According to HSE06 hybrid DFT, barium osmium oxide (Ba2Os2O7) (space group Fd-3m, No. 227) has a calculated band gap of 0.00 eV.
At the EAM (force field) level, Ag8Cu intermetallic (space group C2/m, No. 12) shows a shear modulus (Hill average) of 30.41 GPa, a Young's modulus (Hill average) of 83.45 GPa, a Poisson's ratio (Hill average) of 0.372, a longitudinal speed of sound in a polycrystal of 3.803 km/s, a transverse speed of sound in a polycrystal of 1.715 km/s and an elastic Debye temperature of 226.0 K.
At the DFT (PBEsol) level, CoIr3 intermetallic (space group Pm-3m, No. 221) shows a density of states within about 0.2 eV of the Fermi level of 1.407 states/eV per atom, a mean Fermi velocity of 4.040 10⁵ m/s, a shear modulus (Hill average) of 210.9 GPa, a Young's modulus (Hill average) of 529.7 GPa, an elastic constant C11 of 579.1 GPa and an elastic constant C12 of 251.8 GPa.
According to PET-OMat-S (machine-learned potential), a sheet of WMoS3Se (+1% uniaxial strain in its plane, at right angles to a shortest lattice vector) has an energy relative to the unstrained cell of 1.041 meV/atom and a uniaxial stress, positive in tension of 1.116 N/m.
According to MACE-MPA-0 (machine-learned potential), Al2 B1 In3 Sb6 (space group P3m1, No. 156) has a bulk modulus of 48 GPa.
At the vdW-DF3-opt1 level, Cl4 Cs2 I2 Te1 (space group I4/m, No. 87) shows a volume of 34.7 Å³ per atom.
According to GW (G0W0@r²SCAN), Zn3P2O8 (space group P-1) (-2.25% uniaxial strain along [010], other dimensions held) (remark: doubtful: the pseudopotential, basis or grid may have caused an error) has a calculated smallest direct gap of 6.440 eV.
According to r2SCAN meta-GGA, Al5 As3 N1 Sb1 (space group Cm, No. 8) has a density of states within about 0.2 eV of the Fermi level of 0.035 states/eV per atom.
According to HSE06 hybrid DFT, ZnHgSSe (space group P3m1) has a volume of 24.5 Å³ per atom.
At the DFT (PBEsol) level, plutonium ruthenium boride (PuRuB4) (space group Cmmm, No. 65) (+1% uniaxial strain along [010]) (remark: not the ground state) shows a longest distance from B to its first shell of neighbours of 1.871 Å and a mean transverse strain of -0.195 %.
At the MACE-MPA-0 (machine-learned potential) level, lanthanum yttrium indium oxide (LaYIn2O6) (space group P4/mmm, No. 123) shows a volume of 14.4 Å³ per atom.
At the DFT (PBEsol) level, BaLaTi2N5 (space group P4/mmm) shows a bulk modulus of 159 GPa.
At the MACE-MPA-0 (machine-learned potential) level, barium sodium bismuth sulfide (BaNaBiS3) (space group P21/m, No. 11) shows a volume of 27.9 Å³ per atom.
At the r²SCAN+D3(BJ) level, Au1 P2 Sc1 Se6 (space group P-31c, No. 163) shows a hole mass (harmonic mean over directions) of 1.018 m_e.
According to DFT (PBEsol), hcp Li (space group P63/mmc) (remark: doubtful) has a density of states within about 0.2 eV of the Fermi level of 0.491 states/eV per atom, a transverse speed of sound in a polycrystal of 3.172 km/s and an elastic Debye temperature of 387.9 K. Experiment gives it a Debye temperature of 355 K (hcp, calorimetric, low-temperature limit). Experiment gives Li (Im-3m) a transverse speed of sound of 2.8 km/s.
According to SevenNet-0 (machine-learned potential), Ca4Pd3Zn intermetallic (space group Pmm2, No. 25) has a lowest optical phonon at the zone centre (negative if imaginary) of 45.38 cm⁻¹.
At the DFT (PBEsol) level, InGa3Al2N6 (space group R3) (-3% biaxial strain in the (11-20) plane, other dimensions held) shows a hole mass (harmonic mean over directions) of 0.600 m_e, an energy relative to the unstrained cell of 30.45 meV/atom and a mean in-plane stress, positive in tension of -14.58 GPa.
At the DFT (PBEsol) level, CoNi2In3 intermetallic (space group P4/mmm, No. 123) shows a net moment of 0.09 μB per atom.
At the PET-MAD-S 1.6 (machine-learned potential) level, Ge1 Hf3 N1 (space group Cmcm, No. 63) (-0.8% biaxial strain in the (100) plane) shows an energy relative to the unstrained cell of 2.095 meV/atom and a mean in-plane stress, positive in tension of -2.699 GPa.
At the DFT-LDA level, gold indium antimonide (Au4InSb3) (space group Cmmm, No. 65) (-0.75% biaxial strain in the (010) plane) shows a density of states within about 0.2 eV of the Fermi level of 0.463 states/eV per atom.
At the RPA@PBEsol level, TaRuCoGa intermetallic (space group P4/nmm, No. 129) (remark: doubtful: it includes the strain energy of another functional's geometry) shows an energy relative to the F-43m order of -44.52 meV/atom.
At the PET-OMat-S+D3(BJ) (machine-learned potential) level, SbAlBr6 (space group C2/m) shows a bulk modulus of 8 GPa.
At the HSE06+D3(BJ) level, At6 C6 (space group P21/c, No. 14) shows a calculated smallest direct gap of 1.372 eV.
At the HSE06 hybrid DFT level, SrLi2Au2Al2 intermetallic (space group R-3m, No. 166) shows an energy of formation of -0.45 eV per atom.